## monoclinic HfO2 in P21/c, interstitial Co, charge +2, spin 1/2, about Ci symmetry, nucleus: Hf with 7 O at 2.02 to 2.27 Å, 3.29 Å from the atom with the most spin, mean of 2 alike
hybrid DFT (HSE06) results
remark: hardly checked against measurements for such a metal; the isotropic part lacks core polarization
isotropic component of the ¹⁷⁷Hf hyperfine tensor: 2.03 MHz
b(¹⁷⁷Hf) in A∥ = a + 2b: 0.16 MHz

## hafnium silicate in #141, $\mathrm{V_{Hf}}$ center, charge -3, spin 1/2, about Cs symmetry, nucleus: Hf with 8 O at 2.08 to 2.30 Å, 4.23 Å from the atom with the most spin
hybrid DFT (HSE06) results
remark: this charge is never the stable one; the isotropic part lacks core polarization
isotropic component of the ¹⁷⁷Hf hyperfine tensor: -1.36 MHz
b(¹⁷⁷Hf) in A∥ = a + 2b: 0.14 MHz

## HZO in #7, $\mathrm{H_{i}}$-$\mathrm{V_{O}}$ pair, polar orthorhombic phase, Hf and Zr in alternate (001) planes, charge -2, spin 1/2, on the O site with 1 Hf and 2 Zr at a mean 2.11 Å, about C1 symmetry, nucleus: Hf with 1 H at 2.02 Å and 6 O at 2.03 to 2.19 Å, 3.7 Å from the atom with the most spin
r²SCAN on HSE06 geometries results
remark: hardly checked against measurements for such a metal; the isotropic part lacks core polarization
isotropic component of the ¹⁷⁷Hf hyperfine tensor: 17.0 MHz
b(¹⁷⁷Hf) in A∥ = a + 2b: 1.42 MHz